{"compound": "Ca2MgSbBi", "space_group": "Cmc21", "system": "neutral Ca-on-Mg antisite, 30-atom cell, from the pure elements", "method": "GGA-PBEsol", "ΔEf [eV]": -0.22}
{"compound": "niobium diselenide (NbSe2)", "space_group": "P63/mmc, #194", "system": "Bi at the Se position (site 2 of 2), on 1 of 32 sublattice sites", "method": "WC", "remark": "doubtful: it includes the strain energy of another functional's geometry", "ΔE_sub [eV]": 1.87}
{"compound": "lutetium palladium silicide (LuPd2Si)", "space_group": "Pnma, #62", "system": "Bi at the Si position, on 1 of 8 sublattice sites", "method": "HSE", "DOS near EF (about ±0.4 eV) [states/eV per atom]": 0.284}
{"compound": "Ag2CdSiSSe3", "space_group": "Cm, #8", "system": "(010) slab, 12.2-Å-thick slab", "method": "GGA-PBEsol", "surface energy [J/m²]": 0.40}
{"compound": "intermetallic Pd5Ag2Au", "space_group": "Cmmm, #65", "method": "DFT-LDA", "average volume per atom [A^3/atom]": 14.9}
{"compound": "intermetallic Sc2TiNi3", "space_group": "P63/mmc, #194", "method": "GGA-PBEsol", "average volume per atom [A^3/atom]": 14.4}
{"compound": "intermetallic BaPdAgSn2", "space_group": "Cmme, #67", "system": "Fe at the Pd position, on 1 of 6 sublattice sites", "method": "GGA-PBEsol", "DOS near EF (about ±0.4 eV) [states/eV per atom]": 0.557, "spin polarisation near the Fermi level [%]": -9.62, "total spin magnetic moment of the cell [Bohr magnetons]": 2.117, "maximum site-projected spin moment [Bohr magnetons]": 2.157}
{"compound": "intermetallic Be12W", "space_group": "I4/mmm, #139", "system": "neutral interstitial H, 52 atoms per supercell", "method": "r²SCAN", "DOS near EF (about ±0.4 eV) [states/eV per atom]": 0.153}
{"compound": "lead hafnate (PbHfO3)", "space_group": "P21/m, #11", "system": "(010) slab, 10.3-Å-thick slab", "method": "TASK", "IP [eV]": 5.13}
{"compound": "MgCd3STe3", "space_group": "P3m1, #156", "system": "(11-20) slab, 4.5-Å-thick slab", "method": "HSE", "surface energy [J/m²]": 0.18}
{"compound": "Mg2Si", "space_group": "Fm-3m", "system": "Sn substituting for Si, 1 in 16", "method": "optB88-vdW", "remark": "doubtful: it includes the strain energy of another functional's geometry", "ΔE_sub [eV]": 0.09}
{"compound": "Ta2Fe3Co", "system": "(10-10) film, about 12 Å thick (on the ordered crystal's own axes), with Mo for the outermost Fe", "method": "vdW-DF2", "work function Φ [eV]": 4.52}